Simulation summary

the reaction Rh(CH3C(O)CHC(CH2)O)(acac)2* → Rh(acac)2* + CH3C(O)CHC(CH2)O* on Rh(111) precovered with 23.5 B per nm², 1.57 nm² cell, acac: acetylacetonate by RPBE//rev-vdW-DF2 (remark: the surface itself rearranges; the layer rearranges into a higher form than its reference, and a lower one may exist; the layer has a lower arrangement that the search missed; counts from the reactant's rearranged layer; the search may have missed a lower arrangement of the layer) → reverse activation barrier from the separately adsorbed products 2.77 eV
dissociation of adsorbed NiCl2 into adsorbed NiCl and Cl on C2H5-precovered Al/Ni-terminated NiAl(110) (5.3 C2H5/nm²), 0.94 nm² of surface per periodic cell by optB88-vdW//rev-vdW-DF2 (remark: the same calculation in rev-vdW-DF2 missed its lab check on clean surfaces' barriers; an adsorbed state may be short-lived; the layer rearranges into a lower form than its reference; the layer has a lower arrangement that the search missed; the saddle has no imaginary mode on a rigid slab; counts from the reactant's rearranged layer; the top may be too high, as its layer is in a higher form than the reactant's) → reverse activation barrier from the separately adsorbed products 1.14 eV
SiH2Cl2* → SiH2Cl* + Cl* on Co/Si-terminated CoSi(100) with 0.6 iPr-dad per nm², 1.56 nm² cell, iPr-dad: 1,4-diisopropyl-1,4-diazabutadiene by r2SCAN+rVV10//rev-vdW-DF2 (remark: the same calculation in rev-vdW-DF2 missed its lab check on clean surfaces' barriers; the energy of spin polarization is rev-vdW-DF2's; the barrier may be far too high, as the path may not begin at the reactant's lowest pose; the slab's lower magnetic state isn't used) → reverse activation barrier from the separately adsorbed products 0.84 eV
the reaction HCOOH* → CHOH* + O* on Ir(111) precovered with 1.9 hfac per nm², 1.61 nm² cell, hfac: hexafluoroacetylacetonate by RPBE//rev-vdW-DF2 → reverse activation barrier from the separately adsorbed products 0.67 eV
CH3OH* → CH3O* + H* on Ru(0001) with 1.9 nm⁻² of preadsorbed 1,3-cyclohexadiene, 1.59 nm² cell, chd: 1,3-cyclohexadiene by RPBE//rev-vdW-DF2 → reverse activation barrier from the separately adsorbed products 1.17 eV
surface reaction Si2H6(ads) → 2 SiH3(ads) on Si-terminated tetragonal MoSi2(112) with 6.5 Br per nm² coadsorbed, 1.24 nm² of surface per periodic cell by optB88-vdW//rev-vdW-DF2 (remark: the same calculation in rev-vdW-DF2 missed its lab check on clean surfaces' barriers; the surface itself rearranges; the layer rearranges into a higher form than its reference, and a lower one may exist; the layer has a lower arrangement that the search missed; DFT didn't follow the whole path) → reverse activation barrier from the separately adsorbed products 1.69 eV
Ni(CH2CHCH2)2_ad → Ni(CH2CHCH2)_ad + CH2CHCH2_ad on Ni-precovered NiSi2(111) (Si-term., 15.6 Ni_ad/nm²), 1.15 nm² of surface per periodic cell by RPBE//rev-vdW-DF2 (remark: an earlier saddle may be higher; the top lies below the separated reactants or products) → reverse activation barrier from the separately adsorbed products 0.21 eV, energy of the activated complex relative to the reactant in the gas phase -0.82 eV